DFT results

r²SCAN run on tetragonal ZrWAg [No. 129] finished: density ρ = 11.57 g/cm³, mean nearest-neighbor separation = 2.823 Å, a-axis lattice constant = 3.282 Å, unit cell dimension c = 10.20 Å, average W-site bond length (14 nearest neighbors) = 3.042 Å
PBEsol run on tetragonal BeO [No. 136] (remark: without LO-TO splitting) finished: highest optical phonon frequency at Γ = 968 cm-1 [observed: BeO (bromellite, P63mc): highest zone-centre phonon = 1097 cm⁻¹ (Raman)]